Calculated properties

[HSE] Cs2Al2O(PO4)2 [P-1]: theoretical min. direct gap = 6.94 eV, theoretical electronic band gap E_g with SOC included = 6.80 eV
[HSE] LiH [Fm-3m]: theoretical min. direct gap = 3.97 eV, theoretical electronic band gap E_g with SOC included = 3.97 eV